DFT results

DFT (r2SCAN) gives CaPtCd in Pnma (r2SCAN structure, axes b < a < c) a ballistic conductance per unit area across the (111) plane of 0.438 ×10¹⁵ S/m².
hybrid DFT (HSE06) predicts that Lu3Os in Pnma (r2SCAN structure, axes c < a < b) has a ballistic conductance per unit area across the (001) plane of 0.201 ×10¹⁵ S/m², a ballistic conductance per unit area across the (100) plane of 0.188 ×10¹⁵ S/m², a ballistic conductance per unit area across the (010) plane of 0.248 ×10¹⁵ S/m², a ballistic conductance per unit area across the (110) plane of 0.210 ×10¹⁵ S/m², a ballistic conductance per unit area across the (101) plane of 0.200 ×10¹⁵ S/m² and a ballistic conductance per unit area across the (011) plane of 0.211 ×10¹⁵ S/m².